First-principles data

Li2TiO3 (space group Immm, #71) by r2SCAN+U, harmonic → lowest optical phonon frequency at Γ from r2SCAN+U (negative if imaginary) -142 cm^-1, highest Γ-point phonon frequency without LO-TO splitting (r2SCAN+U) 633 cm^-1, wavenumber of the softest cell-doubling mode from r²SCAN+U (negative when imaginary) -135 cm^-1, r2SCAN+U most negative phonon frequency (0 if no imaginary modes) -142 cm^-1, maximum phonon frequency (r2SCAN+U) 838 cm^-1
Mg4VO5 (space group P-3m1, #164) by harmonic phonons (r2SCAN+U, with PBEsol+U's Born charges) → lowest optical phonon frequency at Γ from r2SCAN+U (negative if imaginary) 50 cm^-1, highest Γ-point phonon frequency without LO-TO splitting (r2SCAN+U) 712 cm^-1, wavenumber of the softest cell-doubling mode from r²SCAN+U (negative when imaginary) 24 cm^-1, r2SCAN+U most negative phonon frequency (0 if no imaginary modes) 0 cm^-1, maximum phonon frequency (r2SCAN+U) 716 cm^-1, mean phonon wavenumber at the r²SCAN+U level 390 cm^-1
La3Ni2O7 (space group P21/m), element: O by r2SCAN+U, harmonic → lowest optical phonon frequency at Γ from r2SCAN+U (negative if imaginary) 36 cm^-1, highest Γ-point phonon frequency without LO-TO splitting (r2SCAN+U) 627 cm^-1, wavenumber of the softest cell-doubling mode from r²SCAN+U (negative when imaginary) 27 cm^-1, r2SCAN+U most negative phonon frequency (0 if no imaginary modes) 0 cm^-1, maximum phonon frequency (r2SCAN+U) 644 cm^-1, mean phonon wavenumber at the r²SCAN+U level 286 cm^-1
Th2NpO6 (space group P-3m1) by harmonic phonons (r2SCAN+U, with PBEsol+U's Born charges) → lowest optical phonon frequency at Γ from r2SCAN+U (negative if imaginary) 85 cm^-1, highest Γ-point phonon frequency without LO-TO splitting (r2SCAN+U) 560 cm^-1, wavenumber of the softest cell-doubling mode from r²SCAN+U (negative when imaginary) 53 cm^-1, r2SCAN+U most negative phonon frequency (0 if no imaginary modes) 0 cm^-1, maximum phonon frequency (r2SCAN+U) 596 cm^-1, mean phonon wavenumber at the r²SCAN+U level 298 cm^-1
CuTaO3 (space group R-3c), element: Cu by r2SCAN+U, harmonic → lowest optical phonon frequency at Γ from r2SCAN+U (negative if imaginary) 55 cm^-1, highest Γ-point phonon frequency without LO-TO splitting (r2SCAN+U) 879 cm^-1, wavenumber of the softest cell-doubling mode from r²SCAN+U (negative when imaginary) -14 cm^-1, r2SCAN+U most negative phonon frequency (0 if no imaginary modes) -14 cm^-1, maximum phonon frequency (r2SCAN+U) 879 cm^-1
Th2S3-type Ti2O3 (space group Pnma, #62) by harmonic phonons (r2SCAN+U, with PBEsol+U's Born charges) → lowest optical phonon frequency at Γ from r2SCAN+U (negative if imaginary) 169 cm^-1, highest Γ-point phonon frequency without LO-TO splitting (r2SCAN+U) 687 cm^-1, wavenumber of the softest cell-doubling mode from r²SCAN+U (negative when imaginary) 100 cm^-1, r2SCAN+U most negative phonon frequency (0 if no imaginary modes) 0 cm^-1, maximum phonon frequency (r2SCAN+U) 694 cm^-1, mean phonon wavenumber at the r²SCAN+U level 396 cm^-1; vs measured: Ti2O3 (R-3c): highest zone-centre phonon 564 cm⁻¹ (298 K, Eg mode, Raman)
LiNiPO4 (space group Cmcm, #63) by harmonic phonons (r2SCAN+U, with PBEsol+U's Born charges) → lowest optical phonon frequency at Γ from r2SCAN+U (negative if imaginary) 145 cm^-1, mean phonon wavenumber at the r²SCAN+U level 477 cm^-1, zero-point energy (r2SCAN+U) 88.6 meV atom⁻¹, maximum phonon frequency (r2SCAN+U) 1179 cm^-1
Cu2Ta4O11 (space group C2/c, #15) by r2SCAN+U, harmonic → lowest optical phonon frequency at Γ from r2SCAN+U (negative if imaginary) 26 cm^-1, highest Γ-point phonon frequency without LO-TO splitting (r2SCAN+U) 913 cm^-1, wavenumber of the softest cell-doubling mode from r²SCAN+U (negative when imaginary) 31 cm^-1, r2SCAN+U most negative phonon frequency (0 if no imaginary modes) 0 cm^-1, maximum phonon frequency (r2SCAN+U) 913 cm^-1, mean phonon wavenumber at the r²SCAN+U level 357 cm^-1